r2SCAN+rVV10 run on short-circuited Al(111)/wurtzite Al0.67Sc0.33N(0001)/Al(111) capacitor, 8 cation planes thick, ordered alloy with zigzag chains of the rarer cation, fcc Al strained to fit the film, abrupt single-domain model, polarized from bottom to top, with one N vacancy in the outermost layer at the bottom interface, one per 55 Å², neutral cell, planes counted from the interface that the polarization points away from (remark: not checked against measurements; an electrode reconstructed) finished: shift of the local bands in cation layer 7 caused by the defect, measured from the Fermi energy = 0.01 eV, shift of the local bands in cation layer 8 caused by the defect, measured from the Fermi energy = 0.01 eV